Computed values

With PBEsol ΔSCF on r²SCAN+rVV10 geometries, we obtain for a Si atom (bonded to 4 O) of intact adsorbed Si(OEt)4 on bare Si(100), with buckled dimers (p(2×2)) (coverage 0.85 per nm²) (remark: its lab check passed, but had no case like this; at best metastable, as a reacted form is lower) a Si 2p3/2 core-electron binding energy (CEBE) from the adsorbate-free substrate's vacuum level on a scale anchored to one measured line of 108.13 eV and a silicon 2p3/2 core-electron binding energy shift (ΔCEBE) from the same level in the substrate of 3.79 eV. With r²SCAN ΔSCF on r²SCAN+rVV10 geometries, we obtain for a surface Si atom (bonded to 4 Ni and Si, and to N of the adsorbate; level with the adsorbate-free surface's top heavy atom) beside intact adsorbed Co(CO)3(NO) on bare NiSi(010), in the setting Pnma, whose b is the shortest axis (coverage 0.89 per nm²) (remark: its lab check passed, but had no case like this; the thin slab distorts; the surface is metastable, as it has a lower form; partly dissociated, with a bond stretched by over 18%; a bond of the surface opens) a Si 2p3/2 BE (vs. E_F, one-point calibration to experiment) of 99.53 eV, a silicon 2p3/2 core-electron binding energy shift (ΔCEBE) from the same level in the substrate of -0.04 eV, a Si 2p3/2 XPS shift due to initial-state effects, measured from the substrate's own peak of -0.14 eV and a relaxation contribution to the Si 2p3/2 chemical shift with respect to the substrate peak of 0.10 eV. Calculations on a surface Si atom (bonded to 3 Co and 3 Si, and to F of the adsorbate; 0.1 Å below the adsorbate-free surface's top heavy atom; one of 2 alike) beside reacted NF3 (split into N (on Co and Si) and 3 × F (on Si)) on clean CoSi₂(111) surface with Si–Co–Si trilayer termination (coverage 0.91 per nm²) with RPBE ΔSCF on r²SCAN+rVV10 geometries (remark: its lab check passed, but had no case like this; other products may be lower) yield a Si 2p3/2 BE (vs. E_F, one-point calibration to experiment) of 99.97 eV and a silicon 2p3/2 core-electron binding energy shift (ΔCEBE) from the same level in the substrate of 0.48 eV. With r²SCAN ΔSCF on r²SCAN+rVV10 geometries, we obtain for a Si atom (in C8H11O2Si; bonded to 2 O and C, and to 2 O of the surface) of the adsorbed product of the step O-H* + SiPh(OMe)3 → O-SiPh(OMe)2* + MeOH on hydroxylated (-111) face of monoclinic-phase HfO₂ bearing 2.3 terminal and 2.3 bridging OH groups per square nanometer (coverage 0.76 per nm²) (remark: its lab check passed, but had no case like this; the product may have lower forms) a Si 2p3/2 core-electron binding energy (CEBE) from the adsorbate-free substrate's vacuum level on a scale anchored to one measured line of 106.73 eV. With PBEsol ΔSCF on r²SCAN+rVV10 geometries, we obtain for a Si atom (bonded to 2 H and 2 I, and to N of the surface) of intact adsorbed SiH2I2 on β-Si3N4(0001) with 6.0 NH2 and 6.0 NH per nm² (coverage 0.67 per nm²) (remark: its lab check passed, but had no case like this) a Si 2p3/2 core-electron binding energy (CEBE) from the adsorbate-free substrate's vacuum level on a scale anchored to one measured line of 105.11 eV and a silicon 2p3/2 core-electron binding energy shift (ΔCEBE) from the same level in the substrate of 0.56 eV. Calculations on a Si atom (in SiH; bonded to H, and to 3 Ru of the surface) of reacted SiH2 (split into SiH (on Ru) and H (on Ru)) on clean Ru(0001) (coverage 0.99 per nm²) with r²SCAN ΔSCF on r²SCAN+rVV10 geometries (remark: its lab check passed, but had no case like this; other products may be lower) yield a Si 2p3/2 BE (vs. E_F, one-point calibration to experiment) of 98.76 eV. Calculations on a Si atom (bonded to 2 H, and to 2 Ru and 2 Al of the surface) of intact adsorbed SiH3 on bare RuAl (110) substrate (coverage 1.00 per nm²) with PBEsol ΔSCF on r²SCAN+rVV10 geometries (remark: its lab check passed, but had no case like this; partly dissociated, with a bond stretched by over 18%; at best metastable, as a reacted form is lower) yield a Si 2p3/2 BE (vs. E_F, one-point calibration to experiment) of 99.52 eV. With HSE06 ΔSCF on r²SCAN+rVV10 geometries, we obtain for a surface Si atom (bonded to 5 O; 2.0 Å below the adsorbate-free surface's top heavy atom) beside reacted SiHCl3 (split into Cl3Si (on O) and H (on Si)) on dehydrated a-SiO₂ (strained, exposed Si sites, 1.4 free OH nm⁻²) (coverage 0.69 per nm²) (remark: its lab check passed, but had no case like this; one small patch, and a learned potential made the glass; the surface is metastable, as it has a lower form; other products may be lower) a Si 2p3/2 core-electron binding energy (CEBE) from the adsorbate-free substrate's vacuum level on a scale anchored to one measured line of 109.67 eV and a silicon 2p3/2 core-electron binding energy shift (ΔCEBE) from the same level in the substrate of 0.82 eV.